Calculated properties

## tetragonal ZrNb2SnH6 [I4/mmm]
r2SCAN results
E_f: -0.27 eV per atom